Computed values

RPBE run on C15 SrPd2 (Fd-3m, No. 227), on the lattice of SrRh2 finished: lowest optical phonon at the zone centre (negative if imaginary) = 84.27 cm⁻¹
GFN1-xTB (tight binding) run on trigonal B6As5N (P31m, No. 157) finished: lowest optical phonon at the zone centre (negative if imaginary) = 149.3 cm⁻¹
r²SCAN run on hexagonal InAlO3 (P6_3/mmc, No. 194), +1% biaxial strain in the (10-10) plane finished: lowest optical phonon at the zone centre (negative if imaginary) = 94.22 cm⁻¹
GGA-PBE run on trigonal SbAlPAs (P3m1, No. 156) finished: lowest optical phonon at the zone centre (negative if imaginary) = 40.85 cm⁻¹
GGA-PBEsol run on orthorhombic ordered Sc0.6In0.4N (Immm, No. 71) finished: lowest optical phonon at the zone centre (negative if imaginary) = 111.8 cm⁻¹
SevenNet-0 (machine-learned potential) run on orthorhombic Hf2GeO6 (Immm, No. 71) finished: lowest optical phonon at the zone centre (negative if imaginary) = -232.7 cm⁻¹
GGA-PBEsol run on tetragonal niobium tetratelluride (P4/mcc, No. 124) finished: lowest optical phonon at the zone centre (negative if imaginary) = 37.01 cm⁻¹
rev-vdW-DF2 run on hexagonal strontium digallide (P6/mmm, No. 191) finished: lowest optical phonon at the zone centre (negative if imaginary) = 66.91 cm⁻¹
GGA-PBEsol run on MgTiAgTl (F-43m), on the lattice of MgHfAgTl finished: lowest optical phonon at the zone centre (negative if imaginary) = 85.32 cm⁻¹
PET-OMat-S (machine-learned potential) run on Pd3AuCu4 (Pmm2) finished: lowest optical phonon at the zone centre (negative if imaginary) = 60.99 cm⁻¹
PET-OMat-S (machine-learned potential) run on tetragonal Ba2HfMnO6 (P4/mmm, No. 123) (remark: not the ground state) finished: lowest optical phonon at the zone centre (negative if imaginary) = 94.37 cm⁻¹
revPBE run on monoclinic Li2YBiS4 (C2/m, No. 12) finished: lowest optical phonon at the zone centre (negative if imaginary) = 68.50 cm⁻¹
SCAN run on ZnCl2, sheet (remark: doubtful) finished: lowest optical phonon at the zone centre (negative if imaginary) = 128.9 cm⁻¹
GGA-PBEsol run on cubic Na2TaBiO6 (Fm-3m, No. 225), at 12 GPa finished: lowest optical phonon at the zone centre (negative if imaginary) = -201.9 cm⁻¹
PET-MAD-S 1.6 (machine-learned potential) run on monoclinic InGaSe3 (Cm, No. 8) (remark: doubtful: it relaxed to a cell whose proportions differ from the given one's by over 8%) finished: lowest optical phonon at the zone centre (negative if imaginary) = 35.39 cm⁻¹
GGA-PBEsol run on trigonal Sb2AlP2As (P3m1, No. 156) (remark: doubtful: it relaxed to a cell whose proportions differ from the given one's by over 8%) finished: lowest optical phonon at the zone centre (negative if imaginary) = -25.46 cm⁻¹